Simulation summary

r2SCAN+rVV10 run on organosilicate glass (SiCOH) with two methyl groups to three Si (modelled as Si27C18O45H54), reaction Si-O + HCl → Si-Cl + H-O of one molecule with one Si-O bond, at one 1.65 Å bond picked for a low transition state, with the attacked Si bonded to 3 O and 1 C, and the leaving O to 2 Si at an angle of 127° to the bond, before the molecule comes (remark: the glass is a bond-switching model) finished: Bader charge on the attacked Si atom = 3.14 e, QTAIM charge of the leaving O atom = -1.65 e
r2SCAN+rVV10 run on hydrogenated amorphous SiCN with 39 atomic percent hydrogen (simulated as Si36N22C28H54), reaction Si-H + HBr → Si-Br + H2 of one molecule with one Si-H bond, at one 1.5 Å bond picked as typical, with the attacked Si bonded to 1 H, 1 N and 2 C, and the leaving H to 1 Si, at the transition state (remark: the glass is a bond-switching model) finished: Bader charge on the attacked Si atom = 2.68 e, QTAIM charge of the leaving H atom = -0.12 e, Bader charge of the bromine from the molecule = -0.77 e, Bader effective charge of the H atom that undergoes transfer = 0.08 e